DFT results

a-Ga-Zn-O (cation ratio Ga:Zn = 2:1), Ga atom (neighbours O at 1.85, 1.88, 1.91 and 1.97 Å; nearest metal Ga at 3.08 Å; 3.93 Å from the defect) at an O vacancy (charge +1; the missing O was bonded to 3 Ga; nearest metals Ga at 1.6 Å, Ga at 1.8 Å, Ga at 1.9 Å, Ga at 3.3 Å and Zn at 3.5 Å)
functional: HSE06 on r2SCAN geometries
remark: a learned potential made the glass; it may ionize in a larger cell; this form is never the stable one in HSE06
s-channel spin population in the atom's projector augmented-wave sphere: 0.011 electrons
l = 1 projected spin population in the atom's PAW augmentation sphere: 0.006 electrons
net spin of d character in the atom's projector augmented-wave sphere: 0.000 electrons

reaction Sc(Me-amd)3* → Sc(CH3NC(CH3)NCH2)(Me-amd)2* + H* on Al/Sc-terminated Al3Sc(111), Me-amd: N,N'-dimethylacetamidinate
functional: RPBE//rev-vdW-DF2
remark: this method puts whole depositions too far uphill
reaction energy with each species adsorbed separately: 0.09 eV

HNMe2 adsorbed on Si(100)-(2×1), with one OH and one H on each dimer, and every OH on the same side of the row, adsorbed without dissociation, 0.85/nm²
functional: RPA+rSE@PBEsol//r2SCAN+rVV10
remark: not checked against measurements
adsorption energy (negative if bound): -0.84 eV

a stack of pseudomorphic Si on Si0.75Ge0.25(001), interface 2
functional: HISS
remark: not checked against measurements
conduction band offset (CBM of Si less that of Si0.75Ge0.25): -0.19 eV

gaseous ZnEt(iPr), name: ethyl(isopropyl)zinc
functional: ωB97M-V//ωB97X-D3(BJ)
remark: not checked against measurements; more diffuse functions might bind the anion more; the ion is at best metastable
electron affinity (adiabatic): -0.44 eV
vertical detachment energy of the anion: 0.10 eV

amorphous SiO2 with a surface OH density of 4.1 nm⁻², S atom (in a molecule with no bond to the surface; bonded to H and C; accepting an H bond from O, donating an H bond to O) of intact adsorbed PhSH, coverage = 0.69/nm2
functional: HSE06 ΔSCF on r2SCAN+rVV10 geometries
remark: not checked against measurements; one small patch, and a learned potential made the glass; the surface is metastable, as it has a lower form
core-level S 2p3/2 binding-energy shift (relative to S bonded to H and C in gaseous PhSH): -0.32 eV

B-doped wurtzite GaN with B on 2.08% of cation sites, unstressed, one Ga47BN48 SQS, uniform polarity inversion across the flat-layer hexagonal state
functional: r2SCAN+rVV10
half of the polarisation reversal 2P_s along the c-axis: 135.3 μC/cm2
average displacement of the anions with respect to the cations: 1.271 Å
effective charge of an anion over its travel: -2.97 e

N on O's site in amorphous In-Ga-Zn oxide (In:Ga:Zn = 4:1:1), at an O site originally bonded to Ga at 1.85 Å, Ga at 1.87 Å, In at 2.13 Å
functional: HISS
remark: a learned potential made the glass; not checked against measurements, and a related check on crystals missed; a single hole may be bound too weakly; one site in one model
effective Hubbard correlation energy U of the defect: 1.32 eV

S substituting for Al at the Σ5 (210)[001] symmetric tilt grain boundary in NiAl with the CsCl structure, on the Al site under the strongest compression, 1 solute/0.73 nm²
functional: r2SCAN
remark: not checked against measurements
bulk-to-segregation-site energy difference for the solute, substitutional in bulk NiAl as reference (negative = exothermic segregation): -0.46 eV

a-InGaZnO4 model prepared by cooling at 270 K/ps, 11 non-hydroxyl O atoms (those within 4 Å of the defect) at interstitial H (charge +1; as a hydroxyl; nearest metals Ga at 2.5 Å, Zn at 2.5 Å, Ga at 2.7 Å, Ga at 3.4 Å and In at 3.4 Å)
functional: r2SCAN
remark: not checked against measurements; a learned potential made the glass; without the cell's charged background, about 0.2 eV higher per unit of positive charge
mean O 1s binding energy shift in the initial-state approximation, relative to the same atoms without the defect: 0.19 eV

gaseous ZrF4(OH2), name: aquatetrafluorozirconium
functional: ωB97M-V//ωB97X-D3(BJ)
remark: DFT may falsely share the charge between the ion's pieces
change in cation energy upon optimization from the neutral structure to loosely bound fragments: -1.81 eV

W adatom on the bcc W(111) surface, bigger slab supercell, 135 atomic sites, without reconstruction
functional: RPBE
remark: the same calculation in r2SCAN missed its lab check; this ideal face wouldn't be stable in equilibrium
migration energy barrier: 2.38 eV

molybdenum disilicide [I4/mmm, #139], isolated 0.59 nm thick (101) slab, 6 atomic layers, Si termination top and bottom, bulk-truncated d12(Si–Mo) = 0.99 Å, ordered Cl adatoms (7.4 nm⁻²) on the top face only
functional: RPBE on rescaled r2SCAN geometries
remark: this method missed its lab check on elements' work functions
mean work function φ (upper and lower surfaces): 4.62 eV

polar orthorhombic HfO2 (space group Pca2_1) with 12.5% of the cations replaced by In and 12.5% by Nb, fully relaxed Hf24In4Nb4O64 supercell, one special quasi-random structure
functional: HSE06
remark: not checked against measurements
calculated bandgap (counting any defect levels): 4.70 eV

Si_Ta in a-Ta2N, arithmetic mean over sites
functional: r2SCAN
remark: not checked against measurements; a learned potential made the glass; some hops don't start from their lowest state; only 2 sites gave a value; sites were chosen for an easy hop of the host's atom
Eb(solute–V_Ta), neighbouring pair, positive for attraction: 0.30 eV
activation energy of the vacancy hop relative to that of Ta itself (difference in barriers minus vacancy binding): -0.94 eV

the reaction CH2C(O)CHC(CH2)O* → CH2C(O)CHC(CH)O* + H* on Mo(111)
functional: rev-vdW-DF2
remark: not checked against measurements
reaction energy with each species adsorbed separately: 0.02 eV